crystal	space group	method	remark	result
orthorhombic HfSn2SiO8	No. 35	MS0	-	direction-averaged hole mass mh (harmonic mean) 1.700 mₑ
MgBeGeSiAs4	I-4	WC	-	direction-averaged hole mass mh (harmonic mean) 0.206 mₑ
trigonal BaSrAl2Ga2O8	No. 147	r2SCAN+D4	doubtful	direction-averaged hole mass mh (harmonic mean) 2.323 mₑ
SrLiBi	P63/mmc	DFT (PBEsol)	-	direction-averaged hole mass mh (harmonic mean) 0.094 mₑ; Hill-averaged shear modulus GH 26.51 GPa; Young's modulus (Voigt–Reuss–Hill average) 62.36 GPa; C11 75.99 GPa; C12 13.19 GPa
rhombohedral SrPbF6	No. 166	DFT (PBEsol)	doubtful	direction-averaged hole mass mh (harmonic mean) 2.814 mₑ
monoclinic VZnBr4	No. 12	HSE06+D3(BJ)	not the ground state	direction-averaged hole mass mh (harmonic mean) 2.052 mₑ; Hill-averaged shear modulus GH 15.20 GPa; Young's modulus (Voigt–Reuss–Hill average) 38.59 GPa; largest single-site spin moment (m_max) 2.693 Bohr magnetons; νH 0.269
CsKNb2O6	R3m	M11-L	doubtful	direction-averaged hole mass mh (harmonic mean) 2.059 mₑ
tetragonal Rb3KO2	No. 115	SCAN	-	direction-averaged hole mass mh (harmonic mean) 3.279 mₑ
monoclinic KLiPdO2	No. 12	DFT (r2SCAN)	doubtful	direction-averaged hole mass mh (harmonic mean) 2.364 mₑ
Cs2HfCl4Br2	I4/mmm	optB88-vdW	doubtful	direction-averaged hole mass mh (harmonic mean) 1.407 mₑ
trigonal Pb3Zn3Se5Te	No. 156	DFT (PBEsol)	-	direction-averaged hole mass mh (harmonic mean) 0.634 mₑ
cubic LiTaOsSi	No. 216	mBEEF	-	direction-averaged hole mass mh (harmonic mean) 0.486 mₑ